DFT-r2SCAN predicts that an O atom (bonded to 2 In, 1 Ga and 1 Zn at 1.85 to 2.48 Å) in low-density a-InGaZnO₄ model with ρ = 4.75 g·cm⁻³ (defect-free, quenched sample 6) (remark: such values missed their lab check; a learned potential made the glass) has a nuclear quadrupole coupling constant C_Q of ¹⁷O of 3.02 MHz and an electric field gradient asymmetry parameter of 0.56.
DFT-r2SCAN predicts that an O atom (bonded to 1 In, 1 Ga and 1 Zn; 3.87 Å from the defect) at an O vacancy holding one H (charge +1; as H on metal; the missing O was bonded to 2 In and 2 Zn; nearest metals Zn at 1.8 Å, Zn at 1.9 Å, In at 2.0 Å, In at 2.6 Å and In at 3.7 Å) in amorphous oxide with a metal composition of In:Ga:Zn = 4:2:3 (remark: such values missed their lab check; a learned potential made the glass; the sign means little, as η is near 1) has a nuclear quadrupole coupling constant C_Q of ¹⁷O of -4.23 MHz and an electric field gradient asymmetry parameter of 0.91.